Simulation summary

InSbSe$_4$ (P2/m), Br atom occupying a Se lattice site (next to 2 In, 1 Sb and 1 Se), 1 out of 16
functional: r2SCAN+D3(BJ)
remark: doubtful: it relaxed to a cell whose proportions differ from the given one's by over 8%
DOS within ~0.4 eV of E$_F$: 0.220 states/eV per atom

YFe$_2$Ge$_2$ (I4/mmm)
functional: v2-sregTM
DOS within ~0.4 eV of E$_F$: 0.706 states/eV per atom
spin polarization near E$_F$: -39.13 %
max. atomic spin moment m$_s$: 0.888 μB

HfTi$_2$VN$_4$ (P4mm), O atom occupying a N lattice site (next to 1 Hf and 5 Ti), 1 out of 16
functional: OFR2
DOS within ~0.4 eV of E$_F$: 0.546 states/eV per atom

Hf6ZrNbN8 (C2)
functional: GGA-PBEsol
DOS within ~0.4 eV of E$_F$: 0.301 states/eV per atom
mixing enthalpy with respect to C2/c Hf$_3$NbN$_4$ and C2/c Hf$_3$ZrN$_4$: -0.975 meV atom⁻¹

CaMg$_2$Pt$_9$ (R$\bar{3}$m)
functional: HISS
DOS within ~0.4 eV of E$_F$: 0.453 states/eV per atom

Hf$_3$ZrS$_5$Te$_3$ (P3m1)
functional: r2SCAN meta-GGA
DOS within ~0.4 eV of E$_F$: 0.199 states/eV per atom

Ti$_5$Mo$_3$C$_2$N$_2$ (C2), B atom occupying a C lattice site (next to 3 Mo and 3 Ti), 1 out of 6
functional: BEEF-vdW
DOS within ~0.4 eV of E$_F$: 0.670 states/eV per atom

TaSn$_2$ (P3$_1$12), Bi atom occupying a Sn lattice site, 1 out of 18
functional: optB88-vdW
DOS within ~0.4 eV of E$_F$: 0.446 states/eV per atom

Mn3FeS6 (R-3), Ni substituting for Mn (site 1 of 2), 1 in 9
functional: GGA-PBEsol
DOS within ~0.4 eV of E$_F$: 0.630 states/eV per atom
spin polarization near E$_F$: -22.82 %
net magnetic moment of the simulation cell (spin only): 20.57 μB
max. atomic spin moment m$_s$: 2.411 μB

PtNb2Se6 (C2/m), neutral Se vacancy (site 3 of 3), 27-atom cell
functional: HSE06+D3(BJ)
DOS within ~0.4 eV of E$_F$: 0.242 states/eV per atom

Zr$_2$Ti$_2$Al$_3$ (Cmmm)
functional: HSE06 hybrid DFT
DOS within ~0.4 eV of E$_F$: 0.450 states/eV per atom

Zr$_2$Zn$_3$ (P4/mbm)
functional: v2-sregTM
DOS within ~0.4 eV of E$_F$: 0.491 states/eV per atom

W2VSnS8 (Imm2), neutral V-on-W antisite, 24-atom cell
functional: MS-B86bl
DOS within ~0.4 eV of E$_F$: 0.326 states/eV per atom
spin polarization near E$_F$: 22.39 %
net magnetic moment of the simulation cell (spin only): 2.513 μB
max. atomic spin moment m$_s$: 1.279 μB

NbW$_3$Al$_2$N$_6$ (P1)
functional: GGA-PBEsol
remark: doubtful: it relaxed to a cell whose proportions differ from the given one's by over 8%
DOS within ~0.4 eV of E$_F$: 0.407 states/eV per atom

BaMg$_2$Au$_4$Zn (R$\bar{3}$m), Al atom occupying a Mg lattice site, doped with 25% aluminum
functional: WC
DOS within ~0.4 eV of E$_F$: 0.391 states/eV per atom

CaPd4Au8 (C2/m)
functional: GGA-PBEsol
DOS within ~0.4 eV of E$_F$: 0.416 states/eV per atom

SnGe11 (C222)
functional: HSE06 hybrid DFT
DOS within ~0.4 eV of E$_F$: 0.013 states/eV per atom

Mn2Co4AlSi (C2/m)
functional: SOGGA
DOS within ~0.4 eV of E$_F$: 0.449 states/eV per atom
spin polarization near E$_F$: 78.15 %
max. atomic spin moment m$_s$: 2.759 μB

trigonal Er1 H3 (P-3c1, #165), neutral H monovacancy (9-fold site), 24-atom host supercell
functional: HSE06 hybrid DFT
remark: doubtful: the result may owe much to the strain of another method's geometry
DOS within ~0.4 eV of E$_F$: 0.044 states/eV per atom
spin polarization near E$_F$: 62.69 %

Nb$_2$W$_2$S$_7$Te (P3m1), neutral O interstitial, 36-site supercell
functional: r2SCAN+D3(BJ)-ATM
DOS within ~0.4 eV of E$_F$: 0.360 states/eV per atom

TiSi2 (P3212)
functional: HSE12+SOC
DOS within ~0.4 eV of E$_F$: 0.287 states/eV per atom

Y$_2$Pt$_3$AuAl$_4$ (P$\bar{4}$m2), Ni atom occupying a Pt lattice site (4-fold site), 1 out of 12
functional: HSE06 hybrid DFT
DOS within ~0.4 eV of E$_F$: 0.488 states/eV per atom

Zr$_3$CoPtNiAl$_3$ (P3)
functional: r2SCAN+rVV10
DOS within ~0.4 eV of E$_F$: 0.429 states/eV per atom

Ca$_3$YHf$_2$As$_6$ (C2/m), neutral Hf-site vacancy, 36-site supercell
functional: GGA-PBEsol
DOS within ~0.4 eV of E$_F$: 0.463 states/eV per atom